Simulation summary

Formula	Space group	Case	Functional	Remark	Result	experiment
GaAl2As3	Cm	Cm order with 39% unlike pairs	GFN1-xTB (tight binding)	-	elastic-constant Debye temperature T_D 304.0 K	-
InGaAlAs3	Cm	-	MACE-MPA-0 (machine-learned potential)	without LO-TO splitting	maximum zone-center phonon frequency (no LO-TO splitting) 326 1/cm	-
SnGe2SeTe2	P3m1	-	PET-OMAD-S (machine-learned potential)	-	lowest optical phonon frequency at Γ (imaginary shown as negative) 60.16 1/cm	-
In2AlAs2Sb	P3m1	-	DFT-PBEsol	-	formation energy -0.17 eV per atom	-
WMo3S8	Imm2	+2.4% biaxial strain in the (010) plane, other dimensions held	PBE+D3(BJ)	-	mean nearest-neighbour distance 2.417 Å; shortest S–X distance (X in the first shell) 2.414 Å; first-shell S bond distance (max.) 2.426 Å	-
ordered Hf0.25Zr0.75S2	Pmmm	-	DFT-r2SCAN	-	average volume per atom 20.3 Å3/atom	-
ordered Sn0.5Ge0.5S2	P-3m1	+1.12% shear strain between [11-20] and [0001]	rev-vdW-DF2	-	mean nearest-neighbour distance 2.513 Å; shortest S–X distance (X in the first shell) 2.468 Å; first-shell S bond distance (max.) 2.563 Å	-
InCl3	-	nanosheet	DFT-PBE	doubtful	reciprocal of the direction-averaged inverse hole effective mass 2.177 mₑ	-
Ni2CuIn3	Cmmm	on the lattice of Ni2AuIn3	DFT-PBEsol	-	density of states within about 0.2 eV of the Fermi energy 0.505 states/eV per atom	-
L12 CuPt3	-	-	DFT-PBEsol	-	density of states within about 0.2 eV of the Fermi energy 0.812 states/eV per atom; G_VRH 83.08 GPa; Hill-averaged Young's modulus 224.9 GPa; elastic stiffness coefficient c11 328.9 GPa; elastic stiffness coefficient c12 218.6 GPa; elastic stiffness coefficient c44 109.3 GPa	-
rock salt CdTe	Fm-3m	-	DFT-PBEsol	-	elastic stiffness coefficient c44 16.14 GPa; Poisson's ratio (Hill) 0.327; polycrystalline longitudinal sound velocity 3.409 km/s; S-wave velocity of the polycrystalline material 1.728 km/s; elastic-constant Debye temperature T_D 191.9 K	CdTe (F-43m): Debye temperature 160 K (calorimetric, limit T to 0 K); CdTe (zincblende, F-43m): Poisson's ratio 0.41, longitudinal speed of sound 3.35 km/s, transverse speed of sound 1.7 km/s (300 K)
Sn3S5Se	P3m1	-0.75% biaxial strain in the (0001) plane	DFT (LDA)	-	reciprocal of the direction-averaged inverse hole effective mass 0.624 mₑ; elastic strain energy 1.168 meV atom⁻¹; mean biaxial stress (tension positive) -1.150 GPa	-